Na4TcN3 [Cc] was studied in r²SCAN, where its energy above hull equals 7 meV/atom, its cohesive energy equals 3.45 eV/atom and its density equals 2.97 g/cm³.